Simulation summary

Crystal; Symmetry; Case; Method; Remark; Result
BaSrCdB₂O₆; #8; -; SCAN+rVV10; -; conduction-band effective mass 0.46 m_0
Cu₂SiO₃; #44; -; hybrid DFT (HSE06); doubtful; calculated band gap 1.05 eV
Ga5PAsSb3; R3m; -; DFT (PBEsol); -; average volume per atom 25.6 Å³/atom
MgZn3Se2Te2; Cm; -; hybrid DFT (HSE06); -; "crystallographic density Dx 4.878 g/cm3; mean nearest-neighbour distance 2.531 Å; unit cell dimension a 15.67 Å; unit-cell edge length b 4.238 Å; lattice constant c 7.351 Å; lattice angle β of the conventional cell 117.9 °"
Rb2HfCl2I4; C2/m; -0.5% uniaxial strain along [100]; DFT (r2SCAN); -; lowest zone-centre optic mode frequency (negative when imaginary) 11.73 cm^-1
Mg₂HfTiN₄; #10; +1.5% uniaxial strain along [001]; PET-OMAD-S (machine-learned potential); -; "energy relative to the unstrained structure 2.954 meV per atom; uniaxial stress (+ tensile, − compressive) 6.008 GPa"
In₅SnSb₃Te; #1; -3.6% uniaxial strain along [010], other dimensions held; r2SCAN+SOC; doubtful: the gap is so narrow that the bands may be crossed or inverted; calculated band gap 0.02 eV
Ca₂SnGeP₄; #82; -; DFT (PBEsol); -; average volume per atom 24.0 Å³/atom
MgLaAuGe₂; #119; -; r2SCAN-L; -; average DOS within approximately ±0.2 eV of the Fermi level 0.517 states/eV per atom
NiMoO3; R-3; +2% biaxial strain in the (0001) plane; DFT (PBEsol); -; lowest zone-centre optic mode frequency (negative when imaginary) -122.0 cm^-1
MnFe₂Co₃; #123; -2.4% biaxial strain in the (110) plane; DFT (r2SCAN); -; lattice strain Δd/d0 of the (110) planes 1.347 %
platinum monogermanide; #129; -; DFT (LDA); -; "average DOS within approximately ±0.2 eV of the Fermi level 0.159 states/eV per atom; avg. Fermi velocity vF 8.343 10⁵ m/s"
VSnO₂; #166; -; WC; -; net magnetic moment μ 0.48 μB per atom
Mo₄Ag; #87; -; PET-OMat-S (machine-learned potential); -; lowest zone-centre optic mode frequency (negative when imaginary) 127.1 cm^-1
AuPbBi; #156; on the lattice of AuSnBi; hybrid DFT (HSE06); -; lowest zone-centre optic mode frequency (negative when imaginary) 78.26 cm^-1
defect chalcopyrite CdAl₂Te₄; #82; -; vdW-DF-cx; -; formation energy -0.43 eV per atom
LaTi₂Mn₃; #123; -; DFT (PBEsol); -; net magnetic moment μ 0.80 μB per atom
NaLiTa2S4; P-3m1; -1.5% biaxial strain in the (0001) plane, other dimensions held; DFT (PBEsol); -; "energy relative to the unstrained structure 6.433 meV per atom; average in-plane normal stress (+ tensile, − compressive) -4.036 GPa"
CrPb₂; #180; -; r2SCAN+SOC; not the ground state; "average DOS within approximately ±0.2 eV of the Fermi level 0.472 states/eV per atom; largest local magnetic moment (spin contribution) 4.200 Bohr magnetons; magnitude of the largest atomic orbital magnetic moment 0.011 Bohr magnetons"
Nb₃IrNi₂; #123; -; DFT (LDA); -; average DOS within approximately ±0.2 eV of the Fermi level 0.892 states/eV per atom
CsAlSeS; Ama2; +1% uniaxial strain along [001], other dimensions held; MS2; -; "energy relative to the unstrained structure -0.070 meV per atom; uniaxial stress (+ tensile, − compressive) 0.155 GPa"
AgMnInS3; P1; -1% biaxial strain in the (001) plane; DFT (r2SCAN); -; net magnetic moment μ 0.00 μB per atom
ZrPdGe; #186; -; DFT (PBEsol); -; ρ(300 K) 54.3 μΩ-cm
RbKNb2O6; R3m; -; MACE-MPA-0 (machine-learned potential); -; "elastic stiffness c11 171.9 GPa; elastic stiffness c12 61.56 GPa; elastic stiffness c13 36.43 GPa; elastic stiffness c33 185.9 GPa; elastic stiffness c44 22.97 GPa"